Calculated properties

Q: What does transition-state theory on optB88-vdW//r2SCAN+rVV10 give for tricarbonyl(trimethylenemethane)ruthenium adsorbed on a full inhibitor layer of (dimethylamino)trimethylsilane (bound by SiMe3(NMe2) + H* → SiC3H9* + C2H7N; 3.0 per nm²), less one molecule per cell, on hydroxylated monoclinic ZrO₂(-111) with 4.5 bridging OH nm⁻² (supercell area 1.33 nm², p_gas = 10 Pa) (remark: not checked against measurements; with estimated vibrations)?
A: The log10 of the equilibrium fractional coverage by the intact molecule, ignoring reactions (250 °C) is -4.0.

Task: estimate the transition-state theory on rev-vdW-DF2//r2SCAN+rVV10 result for tetrakis(dimethylamido)hafnium adsorbed on a full inhibitor layer of hexafluoroacetylacetone (enol) (bound by Hhfac + NH2* → C5HO2F6* + NH3; 1.7 per nm²) on amorphous Si3N4 with 4.3 NH2 and 4.3 NH per nm² (1.16 nm² cell, gas at 10 Pa) (remark: not checked against measurements; one patch of a glass that a learned potential made; the slab has a lower form; with estimated vibrations).
Answer: log10 of the equilibrium fractional coverage by the intact molecule, ignoring reactions (250 °C) -10.6

Task: estimate the transition-state theory on ωB97M-V//r2SCAN+rVV10 result for 1,2-ethanedithiol adsorbed on amorphous Al₂O₃ surface bearing 7.2 OH groups per nm² (supercell area 1.11 nm², p_gas = 10 Pa) (remark: not checked against measurements; one patch of a glass that a learned potential made; the slab has a lower form).
Answer: log10 of the equilibrium fractional coverage by the intact molecule, ignoring reactions (250 °C) -5.3

Q: What does transition-state theory on r2SCAN+rVV10 give for tetraisopropoxohafnium adsorbed on a full inhibitor layer of acetylacetone (enol) (bound by Hacac → C5H7O2* + ½ H2; 2.7 per nm²), less one molecule per cell, on clean Cu(111) (supercell area 1.48 nm², p_gas = 10 Pa) (remark: not checked against measurements; with estimated vibrations)?
A: The log10 of the equilibrium fractional coverage by the intact molecule, ignoring reactions (250 °C) is -6.3.

Task: estimate the transition-state theory on optB88-vdW//r2SCAN+rVV10 result for ZrCl4 adsorbed on a full inhibitor layer of (dimethylamino)trimethylsilane (bound by SiMe3(NMe2) → SiC5H14N* + ½ H2; 2.0 per nm²), less one molecule per cell, on clean W(110) (supercell area 1.48 nm², p_gas = 10 Pa) (remark: not checked against measurements; with estimated vibrations).
Answer: log10 of the equilibrium fractional coverage by the intact molecule, ignoring reactions (250 °C) 0.0

Q: What does transition-state theory on HSE06-D3(BJ)//r2SCAN+rVV10 give for MoO2Cl2 adsorbed on a full inhibitor layer of 3-hexyne (bound by hexyne + H* → C6H11*; 2.7 per nm²) on amorphous TiO₂ surface bearing 4.1 OH groups per nm² (supercell area 1.46 nm², p_gas = 10 Pa) (remark: not checked against measurements; one patch of a glass that a learned potential made; with estimated vibrations)?
A: The log10 of the equilibrium fractional coverage by the intact molecule, ignoring reactions (400 °C) is -7.3.

Q: What does transition-state theory on optB88-vdW//r2SCAN+rVV10 give for tricarbonyl(cycloheptatriene)molybdenum adsorbed on a full inhibitor layer of butylphosphonic acid (bound by BuPO3H2 + OH* → PC4H10O3* + H2O; 3.4 per nm²) on amorphous SiO2 with 4.1 OH per nm² (1.45 nm² cell, gas at 10 Pa) (remark: not checked against measurements; one patch of a glass that a learned potential made; the slab has a lower form; with estimated vibrations)?
A: The log10 of the equilibrium fractional coverage by the intact molecule, ignoring reactions (250 °C) is -6.5.

Task: estimate the transition-state theory on optB88-vdW//r2SCAN+rVV10 result for MoCl5 adsorbed on a full inhibitor layer of butyl(dimethylamino)dimethylsilane (bound by SiMe2(nBu)(NMe2) → SiC8H20N* + ½ H2; 2.0 per nm²), less one molecule per cell, on bare Mo(110) (1.54 nm² cell, gas at 10 Pa) (remark: not checked against measurements; with estimated vibrations).
Answer: log10 of the equilibrium fractional coverage by the intact molecule, ignoring reactions (400 °C) 0.0

Q: What does transition-state theory on optB88-vdW//r2SCAN+rVV10 give for tricarbonyl(2,3-dimethylbutadiene)ruthenium adsorbed on a full inhibitor layer of bis(dimethylamino)dimethylsilane (bound by SiMe2(NMe2)2 → SiC4H12N* + C2H6N*; 1.1 per nm²) on clean (100)-oriented TiN surface (supercell area 1.78 nm², p_gas = 10 Pa) (remark: not checked against measurements; with estimated vibrations)?
A: The log10 of the equilibrium fractional coverage by the intact molecule, ignoring reactions (250 °C) is -7.3.

Task: estimate the transition-state theory on rev-vdW-DF2//r2SCAN+rVV10 result for HfCl4 adsorbed on a full inhibitor layer of bis(dimethylamino)dimethylsilane (bound by SiMe2(NMe2)2 → SiC6H17N2* + ½ H2; 1.9 per nm²), less one molecule per cell, on clean Ru(0001) (supercell area 1.57 nm², p_gas = 10 Pa) (remark: not checked against measurements; with estimated vibrations).
Answer: log10 of the equilibrium fractional coverage by the intact molecule, ignoring reactions (250 °C) 0.0

Task: estimate the transition-state theory on rev-vdW-DF2//r2SCAN+rVV10 result for (cyclopentadienyl)tris(dimethylamido)hafnium adsorbed on a full inhibitor layer of CF3COOH (bound by CF3COOH + OH* → C2O2F3* + H2O; 4.2 per nm²) on amorphous HfO₂ surface bearing 6.7 OH groups per nm² (supercell area 1.19 nm², p_gas = 10 Pa) (remark: not checked against measurements; one patch of a glass that a learned potential made; with estimated vibrations).
Answer: log10 of the equilibrium fractional coverage by the intact molecule, ignoring reactions (250 °C) -10.8

Task: estimate the transition-state theory on optB88-vdW//r2SCAN+rVV10 result for PCl3 adsorbed on clean p(2×2)-reconstructed Si₀.₅Ge₀.₅(100) surface with asymmetric dimers (supercell area 1.22 nm², p_gas = 10 Pa) (remark: not checked against measurements; one random arrangement of the alloy).
Answer: log10 of the equilibrium fractional coverage by the intact molecule, ignoring reactions (250 °C) -4.8